First-principles data

With r²SCAN+D4, we obtain for the (0001) surface of GaSeI (space group R3m) a surface energy σ of 0.1 J m-2.
With r2SCAN meta-GGA, we obtain for the (001) surface of Li<sub>3</sub>Zn<sub>4</sub>SbS<sub>8</sub> (space group P-4) a surface energy σ of 0.5 J m-2.
With r2SCAN meta-GGA, we obtain for the (011) surface of Mo-Pt compound MoPt (space group Pmma) a surface energy σ of 2.6 J m-2.
Calculations on the (131) surface of beryllium fluoride (space group Cmcm) with r²SCAN+rVV10 yield a surface energy σ of 0.3 J m-2.
With r2SCAN meta-GGA, we obtain for the (001) surface of LiBa2InTe3 (space group Cmce) a surface energy σ of 0.2 J m-2.
Calculations on the (10-12) surface of Be<sub>4</sub>TeO<sub>7</sub> (space group P6<sub>3</sub>mc) with r2SCAN meta-GGA (remark: may be polar) yield a surface energy σ of 2.0 J m-2.
Calculations on the (101) surface of Zr-Sn compound ZrSn<sub>2</sub> (space group Fddd) with r2SCAN meta-GGA yield a surface energy σ of 1.2 J m-2.
Calculations on the (121) surface of MnCo<sub>2</sub>B (manganese cobalt boride) (space group Pnma) with r2SCAN meta-GGA yield a surface energy σ of 2.8 J m-2.
Calculations on the (001) surface of HfZr<sub>2</sub>TiSi<sub>6</sub>Se<sub>2</sub> (space group Amm2) with r2SCAN meta-GGA yield a surface energy σ of 0.1 J m-2.
Calculations on the (331) surface of ScMgCu4 (space group F-43m) with r2SCAN meta-GGA yield a surface energy σ of 1.6 J m-2.
With r2SCAN meta-GGA, we obtain for the (100) surface of Ag16PbMg8Ge7Se32 (space group P-4) (remark: may be polar) a surface energy σ of 0.4 J m-2.
With r2SCAN meta-GGA, we obtain for the (110) surface of ScNi3Cu2 (space group Cmmm) (no spin) a surface energy σ of 1.8 J m-2.
With r2SCAN meta-GGA, we obtain for the (001) surface of Zr<sub>2</sub>TiN (zirconium titanium nitride) (space group Immm) a surface energy σ of 1.9 J m-2.
With r2SCAN meta-GGA, we obtain for the (010) surface of GaAl3N4 (space group Pm) a surface energy σ of 2.4 J m-2.
With r2SCAN meta-GGA, we obtain for the (11-21) surface of Er-Mg-Ni compound ErMgNi (space group P-62m) (without spin polarization) a surface energy σ of 1.2 J m-2.
With r²SCAN+rVV10, we obtain for the (010) surface of barium tantalum oxynitride (space group Cmc2<sub>1</sub>) a surface energy σ of 0.6 J m-2.
Calculations on the (0001) surface of HgGeTe (space group P3m1) with r²SCAN+rVV10 yield a surface energy σ of 0.3 J m-2.
With r2SCAN meta-GGA, we obtain for the (021) surface of Rb<sub>8</sub>WMo<sub>8</sub>Sb<sub>6</sub>TeO<sub>48</sub> (space group C2) a surface energy σ of 0.6 J m-2.
Calculations on the (010) surface of Sr<sub>5</sub>La<sub>3</sub>Ru<sub>4</sub>Ta<sub>4</sub>O<sub>24</sub> (space group P1) with r2SCAN meta-GGA yield a surface energy σ of 1.4 J m-2.
Calculations on the (010) surface of TlV<sub>8</sub>Se<sub>14</sub>S<sub>2</sub> (space group Pmm2) with r2SCAN meta-GGA yield a surface energy σ of 0.1 J m-2.
With r2SCAN meta-GGA, we obtain for the (101) surface of Na<sub>3</sub>BeZn<sub>2</sub>P<sub>3</sub> (sodium beryllium zinc phosphide) (space group Cmcm) a surface energy σ of 0.7 J m-2.
With r2SCAN meta-GGA, we obtain for the (112) surface of Ta-Pd compound TaPd<sub>2</sub> (space group I4/mmm) a surface energy σ of 2.3 J m-2.
Calculations on the (10-12) surface of Hf<sub>3</sub>Pt<sub>2</sub>CuInSn<sub>2</sub> (space group P3m1) with r2SCAN meta-GGA (remark: may be polar) yield a surface energy σ of 1.9 J m-2.
Calculations on the (11-20) surface of germanium diiodide (space group P6<sub>3</sub>/m) with r²SCAN+rVV10 (remark: perhaps lowered by a distortion) yield a surface energy σ of 0.1 J m-2.
With r2SCAN meta-GGA, we obtain for the (11-2) surface of β-gallium(III) oxide a surface energy σ of 1.1 J m-2.
With r2SCAN meta-GGA, we obtain for the (110) surface of LiTa5Os4 (space group C2/m) a surface energy σ of 2.5 J m-2.
Calculations on the (001) surface of Fe<sub>5</sub>SiB<sub>2</sub> (space group I4/mcm) with r2SCAN meta-GGA yield a surface energy σ of 2.3 J m-2.
Calculations on the (100) surface of Mg2CdTeSe2 (space group Cmc21) with r²SCAN+rVV10 yield a surface energy σ of 0.4 J m-2.
Calculations on the (11-21) surface of Na3SeS2 (space group P-62m) with r²SCAN+rVV10 yield a surface energy σ of 0.5 J m-2.
Calculations on the (0001) surface of CsHf<sub>8</sub>N<sub>11</sub> (cesium hafnium nitride) (space group P-3m1) with r2SCAN meta-GGA (remark: may be polar) yield a surface energy σ of 0.3 J m-2.
Calculations on the (011) surface of TaNb<sub>3</sub>Pt<sub>4</sub>In<sub>3</sub>Ga (space group I222) with r²SCAN+rVV10 yield a surface energy σ of 2.2 J m-2.
With r²SCAN+rVV10, we obtain for the (31-1) surface of GdCuCd<sub>7</sub>Zn<sub>7</sub>Te<sub>8</sub>Se<sub>8</sub> (space group Cm) a surface energy σ of 0.5 J m-2.